Simulation summary

Ag$_4$TeO$_4$S (P2$_1$3), pressurized to 10 GPa by DFT (PBEsol) -> harmonic mean of the directional hole effective masses 5.615 m₀
RbGaTe$_2$ (Ama2) by mBJ -> average electron effective mass 1.04 m₀
TiNi2Pt (P4/mmm), -1.5% biaxial strain in the (001) plane by PET-MAD-S 1.6 (machine-learned potential) -> volume per atom 12.5 Å^3/atom
Hf$_3$Zr$_3$PdSb$_2$ (P$\bar{6}$2m), (0001) in-plane biaxial strain of +1.5% by OFR2 -> computed bandgap energy 0.00 eV